| compound | system | method | remark | E_vac − EF [eV] |
|---|---|---|---|---|
| ordered Hf0.5Ti0.5Se3 | free-standing 2D crystal, fixed HfTiS6 cell | DFT-HSE06 | doubtful: this k-mesh is coarse for a metal | 5.8 |
| NbWS4 | sheet | DFT-PBEsol | - | 6.0 |
| MoNbSe4 | free-standing 2D crystal, ε_biax = -0.8% in plane | DFT-PBE | - | 5.4 |
| ZrReSe4 | sheet, on the lattice of MoReSe4 | vdW-DF2 | - | 5.8 |
| MoTiTe4 | free-standing 2D crystal, fixed WMoTe4 cell | rev-vdW-DF2 | - | 4.7 |
| ZrSeTe | free-standing 2D crystal, fixed TiSeTe cell | DFT-PBE | doubtful | 4.7 |
| NbTe2 | sheet | DFT-PBE | - | 5.0 |
| tantalum dioxide | free-standing 2D crystal | revPBE | - | 6.8 |